| Crystal | Space group | System | experiment | Functional | Theoretical smallest direct gap [eV] |
|---|---|---|---|---|---|
| wolframite-type ScTaO4 | P2/c | (010) surface, 5.7 Å film | - | B3LYP | 6.001 |
| ZrTiSeS5 | Pm | sheet, 2 layers | - | r2SCAN | 0.577 |
| NaCl-type tin selenide | - | (001) surface, 6.0 Å film | bulk SnSe (orthorhombic, Pnma): smallest direct gap 1.2 eV (300 K) | HSE06 | 1.466 |
| lithium iodide | - | thin film exposing the (001) face, about 15 Å thick, with Na for the outermost Li | - | PBEsol | 4.094 |
| monoclinic Al2GaInSb4 | Cm | - | - | HSE06@PBE | 1.070 |
| tetragonal copper indium telluride | P-4m2 | two-dimensional structure, 1 layer | bulk CuInTe2 (chalcopyrite, I-42d): band gap 0.95 eV (298 K) | PBE+D3(BJ) | 0.818 |
| W4SeS7 | R3m | sheet, 2 layers | - | PBE+D3(BJ) | 1.687 |
| rhombohedral GeBi2Se2Te2 | R3m | - | - | HSE06 | 0.876 |